Simulation summary

Al<sub>3</sub>Sc [Pm-3m, cubic], Au substitutional on Al by DFT (r2SCAN) (remark: not checked against measurements) -> solution energy (against bulk Au and bulk Al) -0.73 eV
gas-phase dissociation GeCl2(NMe2)⁺ → GeCl(NMe2)⁺ + Cl by ωB97M-V//ωB97X-D3(BJ) (remark: not checked against measurements) -> dissociation energy at 0 K 2.90 eV
reaction MoOCl4(g) + 5 SiH4(g) → MoSi2(s) + 2 SiCl2(g) + SiO(g) + 10 H2(g) by RPBE//rev-vdW-DF2 (remark: this method missed its lab check, putting depositions too far uphill) -> electronic reaction energy 0.47 eV, reaction free energy with each gas at 1 bar (200 °C) -3.92 eV, reaction free energy with each gas at 1 bar (300 °C) -4.74 eV, reaction free energy with each gas at 1 bar (400 °C) -5.59 eV
attack of aqueous HF that severs the Zn–O bond of Zn(OH)(H<sub>2</sub>O)<sub>2</sub>–OZn(OH)(H<sub>2</sub>O)<sub>2</sub> (a molecular model of indium, gallium, zinc or tin oxides such as IGZO or ITO), 1 M etchant, 3 extra explicit solvent waters, competing path to the lowest found, bond from metal to incoming group forms first by LC-ωPBE-D3(BJ)/SMD//B3LYP-D4 (remark: this method missed its lab check; the metal has fewer neighbors than in many solids, so may react far more easily than its film; the metal may hold too few waters; ωB97M-V's barriers on metals are below measured ones; forms with a further bridge, which can be much lower, were left out) -> Gibbs energy barrier at 25 °C (largest rise from the reactants or any minimum reached first) 44.8 kJ/mol